| compound | space group | method | remark | result |
|---|---|---|---|---|
| ε-silver vanadium oxide | C2/m | HSE06 + SOC | - | S$_{undoped}$(900 K) -520 μV K⁻¹ |
| Ag$_{2}$BiScSe$_{4}$ | P2/m | r²SCAN + SOC | The undoped crystal's own electrons and holes change the coefficient by 10 μV/K or more up to 10¹⁸ per cm³ at 600 K and up to 10¹⁹ at 900 K, and the second set's often at heavier doping and lower temperature too. Those values hang on the gap, and on giving electrons and holes the same relaxation time. r2SCAN usually makes a gap too narrow. HSE06 gives these bands a gap of 0.70 eV | S$_{undoped}$(300 K) 47 μV K⁻¹; S$_{undoped}$(600 K) 28 μV K⁻¹; S$_{undoped}$(900 K) 44 μV K⁻¹ |